DFT results

According to r2SCAN, H at the Σ9 (111)/(-1-15)[1-10] asymmetric tilt grain boundary in fcc Cu (most stable site, one solute atom per 1.00 nm²) has a shortest H-Cu distance from the solute of 1.72 Å, a Bader charge of the H solute of -0.30 e and a Voronoi volume of the H solute of 7.7 Å³.